{"compound": "CaY₅Al₄", "space_group": "#123", "method": "DFT (r2SCAN)", "yttrium 4d occupation number per atom": 2.2, "centroid of the occupied Y 4d PDOS (EF = 0) [eV]": -1.82, "aluminum 3p occupation number per atom": 2.2, "centroid of the occupied Al 3p PDOS (EF = 0) [eV]": -2.19}